compound & space group & case & method & result \\
\hline
VMo2 & I4/mmm & - & DFT (r2SCAN) & V/N 14.8 Å3/atom \\
MgSn2As2 & C2/m & - & MACE-MPA-0 (machine-learned potential) & V/N 24.6 Å3/atom \\
orthorhombic CdS4Zn3 & Amm2 & -0.8% equibiaxial strain in (001) & Stillinger-Weber (force field) & V/N 20.9 Å3/atom \\
triclinic Nb2S8SnTi & P-1 & +3% uniaxial deformation along [001] & rev-vdW-DF2 & DOS within ~0.4 eV of EF 0.426 states/eV per atom \\